GeN₄Si₂ (space group #11), substitutional Ga on the Ge site, on 1 of 4 sublattice sites / PBEsol / lattice parameter a 7.751 Å / unit-cell edge length b 2.966 Å / unit-cell parameter c 7.824 Å / avg. dopant–NN distance (4 neighbors) 1.877 Å / change in cell volume per atom 0.848 %
GeSbScTe₄ (space group #160) / rev-vdW-DF2 / lattice parameter a 4.184 Å / unit-cell parameter c 41.51 Å
AlAsGaSb (space group #156), substitutional Sn on the Ga site, on 1 of 9 sublattice sites / PBE / lattice parameter a 4.266 Å / unit-cell parameter c 6.963 Å / avg. dopant–NN distance (4 neighbors) 2.768 Å / change in cell volume per atom 1.566 %
In₃Pd₅ (space group #55), substitutional Al on the In site (next to 4 In and 8 Pd), with 8.33% aluminum / PBE / lattice parameter a 5.684 Å / unit-cell edge length b 11.22 Å / unit-cell parameter c 4.283 Å / avg. dopant–NN distance (12 neighbors) 2.853 Å / change in cell volume per atom -1.198 %
Cl₃K₂Na (space group #164), substitutional Cs on the K site, on 1 of 8 sublattice sites / PBEsol / lattice parameter a 4.277 Å / unit-cell parameter c 10.61 Å / avg. dopant–NN distance (6 neighbors) 3.257 Å / change in cell volume per atom 3.293 %
hafnium titanate (space group #119), substitutional F on the O site (next to 2 Hf and 1 Ti), on 1 of 20 sublattice sites / PBE / lattice parameter a 3.952 Å / unit-cell parameter c 10.19 Å / avg. dopant–NN distance (3 neighbors) 2.272 Å / change in cell volume per atom 1.940 %
α-cristobalite germanium dioxide (space group #92) / PBEsol / lattice parameter a 4.954 Å / unit-cell parameter c 7.210 Å / ρ_calc 3.927 g/cm^3 / average nearest-neighbor distance 1.770 Å / min. internuclear distance 1.770 Å; vs lab value: a = 4.99, c = 7.06 Å (α-cristobalite type); GeO2 (rutile, P42/mnm): density 6.28 g/cm³ (298 K)
HgO₈SSeZn (space group #6), substitutional F on the O site (site 2 of 6), on 1 of 16 sublattice sites / PBEsol / lattice parameter a 5.102 Å / unit-cell edge length b 6.237 Å / unit-cell parameter c 4.989 Å / mean shortest interatomic distance from the doping site 2.209 Å / change in cell volume per atom 4.134 %
Al₃As₃In₃P₂Sb (space group #157), substitutional Sn on the Al site, on 1 of 9 sublattice sites / PBEsol / lattice parameter a 7.262 Å / unit-cell parameter c 6.832 Å / avg. dopant–NN distance (4 neighbors) 2.696 Å / change in cell volume per atom 1.870 %
Al₃As₄Ga (space group #160), substitutional Cd on the Al site (site 3 of 3), on 1 of 12 sublattice sites / LDA / lattice parameter a 3.986 Å / unit-cell parameter c 39.27 Å / avg. dopant–NN distance (4 neighbors) 2.555 Å / change in cell volume per atom 0.906 %
rock-salt AlAs (space group Fm-3m) / PBEsol / lattice parameter a 5.252 Å
GaIn₂P₃ (space group #156), biaxially strained by +0.5% in the (0001) plane ({111} in cubic notation) / PBEsol / lattice parameter a 4.073 Å / unit-cell parameter c 9.932 Å